Calculated properties

At the HSE06 on r2SCAN geometries level, interstitial K in amorphous Na2Si2O5 (EF = (E_VBM + E_CBM)/2) (remark: not checked against measurements; a learned potential made the glass) shows a stable charge state q of 1 e.
At the r2SCAN+rVV10 on r2SCAN geometries level, interstitial Sn in amorphous Al2O3 (EF = (E_VBM + E_CBM)/2) (remark: not checked against measurements; a learned potential made the glass) shows a stable charge state q of 2 e.
At the DD-PBE0 on r2SCAN geometries level, an extra Ga atom in borosilicate glass with four B to 15 Si (Fermi level at mid-gap) (remark: not checked against measurements; the glass is a bond-switching model) shows a stable charge state q of 1 e.
At the PBEsol on r2SCAN geometries level, an extra Mn atom in amorphous SiO2 (Fermi level at mid-gap) (remark: not checked against measurements; a learned potential made the glass) shows a stable charge state q of 2 e.
At the PBEsol on r2SCAN geometries level, interstitial Cu in amorphous Ta2O5 (EF = (E_VBM + E_CBM)/2) (remark: not checked against measurements; a learned potential made the glass) shows a stable charge state q of 1 e.
At the r²SCAN level, Mo dissolved interstitially in low-k organosilicate glass (SiCOH) with two CH3 groups for every three Si (EF = (E_VBM + E_CBM)/2) (remark: not checked against measurements; the glass is a bond-switching model; a higher charge may be more stable) shows a stable charge state q of 1 e.
According to PBEsol on r2SCAN geometries, interstitial Cu in amorphous La2Si2O7 (EF = (E_VBM + E_CBM)/2) (remark: not checked against measurements; a learned potential made the glass) has a stable charge state q of 1 e.
According to DD-PBE0 on r2SCAN geometries, an interstitial K impurity in hydrogenated silicon carbonitride dielectric (amorphous SiCN:H, [H] = 21 at.%) (EF = (E_VBM + E_CBM)/2) (remark: not checked against measurements; the glass is a bond-switching model; the guest binds to a flaw of the glass in some cells) has a stable charge state q of 1 e.
At the HSE06 on r2SCAN geometries level, interstitial Al in amorphous TeO2 (EF = (E_VBM + E_CBM)/2) (remark: not checked against measurements; a learned potential made the glass) shows a stable charge state q of 3 e.
At the DD-PBE0 on r2SCAN geometries level, an interstitial Ni impurity in hydrogenated silicon carbonitride dielectric (amorphous SiCN:H, [H] = 39 at.%) (EF = (E_VBM + E_CBM)/2) (remark: not checked against measurements; the glass is a bond-switching model) shows a stable charge state q of 0.00 e.
According to HSE06 on r2SCAN geometries, interstitial Al in amorphous Ta3N5 (EF = (E_VBM + E_CBM)/2) (remark: not checked against measurements; a learned potential made the glass) has a stable charge state q of 3 e.
According to HSE06 on r2SCAN geometries, a single Ru impurity in phosphosilicate glass at 1 P : 8 Si (EF = (E_VBM + E_CBM)/2) (remark: not checked against measurements; the glass is a bond-switching model) has a stable charge state q of 1 e.
According to r2SCAN+rVV10 on r2SCAN geometries, a single Ru interstitial in amorphous SiOₓ, x = 1.5 (EF = (E_VBM + E_CBM)/2) (remark: not checked against measurements; the glass is a bond-switching model) has a stable charge state q of 0.00 e.
At the r2SCAN+rVV10 on r2SCAN geometries level, interstitial Co in amorphous Si3N4 (EF = (E_VBM + E_CBM)/2) (remark: not checked against measurements; a learned potential made the glass; the guest binds to a flaw of the glass in some cells) shows a stable charge state q of 0.00 e.
According to PBEsol on r2SCAN geometries, a single interstitial Cu atom in a-SiBCN:H with 8% H (EF = (E_VBM + E_CBM)/2) (remark: not checked against measurements; the glass is a bond-switching model; no lower charge was tried; the guest binds to a flaw of the glass in some cells) has a stable charge state q of -1 e.
At the HSE06 on r2SCAN geometries level, C_As at the Ga core of the perfect 60° dislocation in gallium arsenide (No. 216) (Burgers vector 1/2⟨110⟩, line along ⟨110⟩, glide plane (111), core structure: glide set, with a 5/7 ring and a single period, one defect per 16.0 Å of line) (remark: not checked against measurements) shows a most stable charge state at the dislocation core with the Fermi level at mid-gap of -1 e and a thermodynamically stable defect charge state in bulk, midgap Fermi level of -1 e.